Task: estimate the r²SCAN+D3(BJ) result for Zn$_2$Hg$_2$CdTe$_5$ [R3m, #160].
Answer: hole mass (harmonic mean over directions) 0.119 m_e

Task: estimate the rVV10 result for C$_{12}$H$_{12}$S$_4$ [P2$_1$/c, #14] (remark: doubtful: the cell isn't fully relaxed).
Answer: hole mass (harmonic mean over directions) 0.910 m_e

Task: estimate the GLLB-SC result for C$_{12}$H$_{12}$N$_2$Te$_2$ [P-1, #2].
Answer: hole mass (harmonic mean over directions) 1.522 m_e

Task: estimate the GFN1-xTB (tight binding) result for SnGeSi4N8 [Pm] (-1% uniaxial strain along [100]).
Answer: hole mass (harmonic mean over directions) 2.478 m_e, energy relative to the unstrained cell 0.663 meV/atom and uniaxial stress, positive in tension -1.801 GPa